Compound	Space group	Case	Method	Remark	Minimum resonant phonon-scattering frequency, sharp or broad, from the phase shifts δ(ω) [THz]
zinc-blende SiC	-	Nb on the C site (Nb_{C}), charge +3, Nb relaxed off the site, like an interstitial beside a vacancy	r²SCAN + T-matrix	not checked against measurements; the defect's scattering is probably a little low; a charged defect's resonance can depend on the cell's size	4.7
zinc indium gallium oxide ZnInGaO4	R3m	Sc on the Zn site (Sc_{Zn}), ordered model, charge +1	r²SCAN + T-matrix	not checked against measurements; the defect's scattering is probably a little low; a charged defect's resonance can depend on the cell's size; the real, disordered material conducts heat much less well	3.0
BN	F-43m	W in an interstitial position (W_{i}), neutral	r²SCAN + T-matrix	not checked against measurements	5.0
c-BAs	-	F on the As site (F_{As}), charge +1, 1 unpaired electron, F relaxed off the site	r²SCAN + T-matrix	not checked against measurements; leaves out scattering by the defect's spin or reorientation	3.6
alpha-Al2O3	-	Si on the Al site (Si_{Al}), charge -1	r²SCAN + T-matrix	not checked against measurements; the defect's scattering is probably a little low; a charged defect's resonance can depend on the cell's size	5.1
wurtzite AlN	-	Mg in an interstitial position (Mg_{i}), charge +2	r²SCAN + T-matrix	not checked against measurements; the defect's scattering is probably a little low; a charged defect's resonance can depend on the cell's size	6.0